compound  space group  case  method  remark  result
YZrInGa  P4mm, #99  -  r²SCAN  doubtful  ⟨vF⟩ 3.233 10⁵ m/s
MgHfN2  R-3m, #166  external pressure of 10 GPa  HSE  -  calculated minimum direct band gap 3.441 eV
VSn3O8  Immm  -  MACE-MPA-0 (machine-learned potential)  doubtful: the cell and its end members may not have kept one structure  ΔE_mix vs. P42/mnm SnO2 and P42/mnm VO2 10.21 meV/atom
Nb2WB6  R-3m  -  PET-OMat-S (machine-learned potential)  -  B0 278 GPa
Ag2Au2SnSb  P4mm, #99  -  HSE  -  calculated band gap 0.00 eV
Cu2Au2Ag  C2/c, #15  -  GGA-PBEsol  -  density of states N(E) averaged over approximately EF ± 0.2 eV 0.272 states/eV per atom
IrPt2Al2  P-3m1, #164  -  LDA  -  density of states N(E) averaged over approximately EF ± 0.2 eV 0.244 states/eV per atom
BeZn3STe3  R3m, #160  -  GGA-PBEsol  -  static dielectric constant κ 10.7